First-principles data

[r²SCAN] Cr3Si-type trimolybdenum silicide: percentage of the positive CTE contribution offset by negative-Grüneisen modes at 300 K (r2SCAN) = 0.00 %, orientationally averaged coefficient of linear thermal expansion αL at 300 K from fully quasiharmonic r²SCAN calculations = 5.9 ppm/K, high-temperature limit of αK_T calculated with r²SCAN = 4.95 MPa/K; vs observed: linear thermal expansion coefficient = 6.6 10⁻⁶/K (cubic, single crystal, 293 to 1073 K)